Computed values

BaKPSe4 (Pnma, orthorhombic)
functional: G0W0 from r2SCAN
calculated Eg^G₀W₀: 2.89 eV

praseodymium orthogallate (Pnma, orthorhombic)
functional: G0W0 from r2SCAN
remark: 4f levels left out
calculated Eg^G₀W₀: 6.14 eV

monazite-type neodymium orthoarsenate
functional: G0W0 from r2SCAN
remark: 4f levels left out
calculated Eg^G₀W₀: 7.16 eV

Cd(C4H4N2)(SCN)2 (P21/m)
functional: G0W0 from r2SCAN
calculated Eg^G₀W₀: 5.02 eV

scheelite erbium vanadate
functional: G0W0 from r2SCAN
remark: 4f levels left out
calculated Eg^G₀W₀: 4.68 eV

tetragonal strontium tin oxide (I4/mcm, tetragonal)
functional: G0W0 from r2SCAN
calculated Eg^G₀W₀: 4.15 eV
observed: SrSnO3 (orthorhombic perovskite, Pnma): band gap 4.27 eV (indirect)

O7Te3Tl2 (P-1, triclinic)
functional: G0W0 from r2SCAN
calculated Eg^G₀W₀: 4.36 eV

GaH5Mg (Pnma, orthorhombic)
functional: G0W0 from r2SCAN
calculated Eg^G₀W₀: 6.49 eV

stannic selenide (I-42d, tetragonal)
functional: G0W0 from r2SCAN
calculated Eg^G₀W₀: 2.25 eV
observed: SnSe2 (phase not stated): band gap 1.0 eV (single crystal, indirect)

O7Pb3Ti2 (I4/mmm, tetragonal), against: Si
functional: G0W0 from r2SCAN
calculated Eg^G₀W₀: 2.83 eV

Ca8Ge5O28Si3Zn4 (P1, triclinic)
functional: G0W0 from r2SCAN
calculated Eg^G₀W₀: 6.40 eV

BaO2Pb (C2/c, monoclinic)
functional: G0W0 from r2SCAN
calculated Eg^G₀W₀: 2.89 eV